We ran DFT (PBEsol) on Fe5Ge in P-3m1 and found that its polycrystalline transverse sound velocity is 2.983 km/s and its Debye temperature derived from elastic moduli is 446.4 K.
We ran SG4 on BAl3P3Sb in Pmm2 and found that its polycrystalline transverse sound velocity is 3.170 km/s and its Debye temperature derived from elastic moduli is 392.7 K.
When Cu2In2STeSe2 in C2 is calculated with PET-MAD-S 1.6 (machine-learned potential), the polycrystalline transverse sound velocity is 1.929 km/s and the Debye temperature derived from elastic moduli is 220.6 K.
When Ca4TeSeF4 in Cmmm is calculated with PET-MAD-S 1.6+D3(BJ) (machine-learned potential), the polycrystalline transverse sound velocity is 2.944 km/s and the Debye temperature derived from elastic moduli is 369.4 K.
When CaCdH2O2F2 in Pm is calculated with SevenNet-0 (machine-learned potential), the polycrystalline transverse sound velocity is 2.538 km/s and the Debye temperature derived from elastic moduli is 366.3 K.
When CaSnTi2O6 in Amm2 is calculated with DFT (r2SCAN), the polycrystalline transverse sound velocity is 3.409 km/s and the Debye temperature derived from elastic moduli is 482.1 K.
When Na2Li4AcScP4 in C2/m is calculated with PET-OMat-S (machine-learned potential), the polycrystalline transverse sound velocity is 3.179 km/s and the Debye temperature derived from elastic moduli is 393.7 K.
When KRb3Tl4S4 in P3m1 is calculated with DFT (PBEsol), the polycrystalline transverse sound velocity is 1.248 km/s and the Debye temperature derived from elastic moduli is 129.7 K.